Simulation summary

crystal	space group	system	functional	energy relative to the unstrained cell [meV/atom]	uniaxial stress, positive in tension [GPa]
Cs4K2SbP	P-6m2	under uniaxial strain of +2% in the [0001] direction, other dimensions fixed	r2SCAN meta-GGA	1.009	0.383